DFT results

CuB₂GeO₆ (R3̄, no. 148) was studied in DFT-r2SCAN, where its density of states within about 0.2 eV of the Fermi level equals 0.491 states/eV per atom, its spin polarisation near the Fermi level equals -100 % and its largest spin moment on one atom equals 0.711 μB.

Hf2Ti2Cr3N7 (R3m) was studied in DFT-PBEsol, where its volume equals 9.5 Å³ per atom.

Sn₈Ni₂Co (P1̄, no. 2) was studied in MACE-MPA-0 (machine-learned potential), where its shear modulus (Hill average) equals 17.93 GPa, its Young's modulus (Hill average) equals 49.70 GPa, its Poisson's ratio (Hill average) equals 0.386, its longitudinal speed of sound in a polycrystal equals 3.542 km/s, its transverse speed of sound in a polycrystal equals 1.528 km/s and its elastic Debye temperature equals 183.1 K.

Within DFT (LDA), hexagonal La2O2S (P-3m1) is found to have a computed smallest direct gap of 3.361 eV.

NaAlAs (C2/m) was studied in PET-MAD-S 1.6 (machine-learned potential), where its shear modulus (Hill average) equals 13.50 GPa, its Young's modulus (Hill average) equals 36.36 GPa, its Poisson's ratio (Hill average) equals 0.347, its longitudinal speed of sound in a polycrystal equals 4.289 km/s, its transverse speed of sound in a polycrystal equals 2.077 km/s and its elastic Debye temperature equals 247.7 K.

Within DFT-PBEsol, Ru2CoAl2 (I4/mmm) is found to have a density of states within about 0.2 eV of the Fermi level of 0.828 states/eV per atom, a spin polarisation near the Fermi level of -25.52 % and a largest spin moment on one atom of 1.919 μB.

ZnCd₃Mg₂O₆ (P2/m, no. 10) was studied in SevenNet-l3i5 (machine-learned potential), where its bulk modulus equals 113 GPa.

Within PBEsol0, TiBaS₄ (C2/c, no. 15) is found to have a computed smallest direct gap of 3.200 eV.